First-principles data

a-HfO$_2$ (6.7 OH/nm²), reaction [C4H9S]* + ZrCl4 → Cl* + [C4H9S]ZrCl3 at a full inhibitor layer of butanethiol (bound by BuSH + OH* → C4H9S* + H2O; 3.3 per nm²), 1.19 nm² cell, gas at 10 Pa / transition-state theory on optB88-vdW//r²SCAN+rVV10 (remark: not checked against measurements; in the adsorbed product the ligand only bridges to the surface; no saddle was found; one patch of a glass that a learned potential made; the products lie above the transition state; with estimated vibrations) / common logarithm of the net per-site reaction rate in s⁻¹ at 150 °C, competition from other reactions ignored: -2.9 / common logarithm of the net per-site reaction rate in s⁻¹ at 250 °C, competition from other reactions ignored: 1.5 / common logarithm of the net per-site reaction rate in s⁻¹ at 350 °C, competition from other reactions ignored: 2.6